Calculated properties

PBEsol predicts that Cu replacing Ni (next to 4 Mn and 8 Ni) in tetragonal Fe2Mn2Ni3 (I4mm, #107) (16.7% Cu doping) (remark: doubtful) has a lattice constant a of 2.444 Å, a lattice constant c of 24.69 Å, a mean distance from the doped site to its 12 nearest neighbours of 2.481 Å and a change in volume per atom of 1.133 %.